Calculated properties

| Formula | Space group | Case | Theory | Remark | Highest-frequency Γ mode without LO–TO splitting [cm-1] |
|---|---|---|---|---|---|
| Sn3Si5 | P-43m | - | HSE06 hybrid DFT | without LO-TO splitting | 438 |
| CdHg3ZnSe5 | Imm2 | at 8 GPa | Stillinger-Weber (force field) | without LO-TO splitting | 339 |